First-principles data

Formula	Case	Method	Remark	Result
bare Co(0001)	surface Co atom (bonded to 9 Co, and to C of the adsorbate; 0.1 Å above the adsorbate-free surface's top heavy atom; one of 3 alike) beside the adsorbed product of the step NMe2* → NMe* + CH3* (earlier: NMe2 is adsorbed alone), coverage 1.19 per nm²	r²SCAN on r²SCAN+rVV10 geometries	the product may have lower forms	Bader atomic charge q(Co) in the electronic ground state 0.11 e; q_Bader(Co) with the core hole (hole charge included) -0.01 e; ground-state spin moment localized on Co 1.83 Bohr magnetons; local spin magnetic moment on Co in the core-hole state 0.50 Bohr magnetons
clean (001) face of TiSi₂ in the C54 structure	Co atom (bonded to 5 C, and to Si of the surface; one of 2 alike) of intact adsorbed dicobalt hexacarbonyl tert-butylacetylene, coverage = 0.64/nm2	r²SCAN on r²SCAN+rVV10 geometries	the thin slab distorts; the surface is metastable, as it has a lower form; partly dissociated, with a bond stretched by over 18%	Bader atomic charge q(Co) in the electronic ground state 0.53 e; q_Bader(Co) with the core hole (hole charge included) 0.37 e; Bader electrons gained by the adsorbate upon core-hole creation (overestimates the charge transfer) 0.98; initial-state ΔBE(Co 2p3/2) range across like atoms (max − min) 0.14 eV